Simulation summary

Formula & System & Theory & Remark & Result \\
\hline
dissociation of adsorbed CH$_3$CH$_2$OH into adsorbed CH$_3$CHOH and H on CH$_2$CHCHCH$_2$-precovered Mo(110) (1.8 CH$_2$CHCHCH$_2$ per nm²) & 1.12 nm² cell & r2SCAN+rVV10//rev-vdW-DF2 & the same calculation in rev-vdW-DF2 missed its lab check on clean surfaces' barriers & transition-state energy relative to the adsorbed reactant 0.68 eV; E$_a$,rev (from separately adsorbed products) 1.25 eV; ΔE$_{TS}$ relative to the clean surface (gas-phase reference for both) 0.12 eV \\
the reaction CH3C(C)CC(CH2)CH2* → CH3C(C)CC(CH)CH2* + H* on Ru(10-15) & - & rev-vdW-DF2 & this method missed its lab check & transition-state energy relative to the adsorbed reactant 0.61 eV \\